Computed values

When Ti4NbN5 (R-3m, no. 166) is calculated with r2SCAN, the net magnetization is 0.0 μB/atom.
We ran HSE06 on Li2AlBS4 (I-4) and found that its net magnetization is 0.0 μB/atom.
When UO2(SeO3) (P21/m) is calculated with r2SCAN+rVV10, the net magnetization is 0.0 μB/atom.
When InSbSe (P3m1, no. 156) is calculated with r2SCANh, the net magnetization is 0.0 μB/atom.
When Ta55Sb8Se10 (I4/mmm, no. 139) is calculated with r2SCAN, the net magnetization is 0.0 μB/atom.
When Ag3Ti4S8 (R3m, no. 160) is calculated with r2SCAN, the net magnetization is 0.0 μB/atom.
We ran r2SCAN on Ba3Si6O12N2 (P-3, no. 147) and found that its net magnetization is 0.0 μB/atom.
We ran r2SCAN+rVV10 on MoGa6Al7Sb6As7F (R3, no. 146) and found that its net magnetization is 0.0 μB/atom.
We ran r2SCAN on CaLaSnSbO7 (Imma, no. 74) and found that its net magnetization is 0.0 μB/atom.
When Hf3Pb2B4 (P-6m2) is calculated with r2SCAN, the net magnetization is 0.0 μB/atom.
We ran r2SCAN+rVV10 on Hg4TeSeS2 (I-42m, no. 121) and found that its net magnetization is 0.0 μB/atom.
We ran r2SCAN on MnAl2O5 (Cmcm, no. 63) and found that its net magnetization is 0.0 μB/atom.
We ran r2SCAN+U on Ba16Y7AuMo8O48 (C2/m, no. 12) (remark: the magnetic order is undecided) and found that its net magnetization is 0.1 μB/atom.
We ran r2SCAN+U+rVV10 on Ti2O3F2 (Cmmm, no. 65) and found that its net magnetization is 0.0 μB/atom.
When Mn2FeSn3 (Cmmm, no. 65) is calculated with r2SCAN, the net magnetization is 0.0 μB/atom.
We ran r2SCAN on NaCaLa4Pt6As6 (P-3m1, no. 164) and found that its net magnetization is 0.0 μB/atom.
When Co8(TeO4)(SO4)7 (Pm) is calculated with r2SCAN+U, the net magnetization is 0.0 μB/atom.
When Al3SbAs2 (Imm2, no. 44) is calculated with r2SCAN+rVV10, the net magnetization is 0.0 μB/atom.
When La5Sc3O12 (P-1, no. 2) is calculated with HSE06, the net magnetization is 0.0 μB/atom.
When potassium neodymium double tungstate (I-4, no. 82) is calculated with r2SCAN (remark: 4f moments left out), the net magnetization is 0.0 μB/atom.
When LaPd2Ga3 (P6/mmm, no. 191) is calculated with r2SCAN, the net magnetization is 0.0 μB/atom.
When silver(I) bromide (P63/mmc, no. 194) is calculated with rev-vdW-DF2, the net magnetization is 0.0 μB/atom.
We ran r2SCAN on Mo3Co2Si3 (Pm, no. 6) (remark: the magnetic order is undecided) and found that its net magnetization is 0.0 μB/atom.
When MgTi2N (P-3m1, no. 164) is calculated with r2SCAN (remark: the magnetic order is undecided), the net magnetization is 0.1 μB/atom.
We ran r2SCAN+U on MnTiO4 (Cmmm, no. 65) and found that its net magnetization is 0.0 μB/atom.
We ran r2SCAN on TiNi6Si (Fm-3m, no. 225) and found that its net magnetization is 0.0 μB/atom.
We ran r2SCAN on LiVMoO6 (P2/m, no. 10) and found that its net magnetization is 0.0 μB/atom.
When CsRbC2O4 (Pnma) is calculated with r2SCAN+rVV10, the net magnetization is 0.0 μB/atom.
We ran r2SCAN on Ba2Zr2Al7Pb (P-3m1) and found that its net magnetization is 0.0 μB/atom.
We ran r2SCAN on CaSmAlSiO6 (R3, no. 146) (remark: 4f moments left out) and found that its net magnetization is 0.0 μB/atom.
When Ti3Si3TeSe2 (Cmm2, no. 35) is calculated with r2SCAN+rVV10, the net magnetization is 0.0 μB/atom.
When CaBe8N6 (C2/m, no. 12) is calculated with r2SCANh, the net magnetization is 0.0 μB/atom.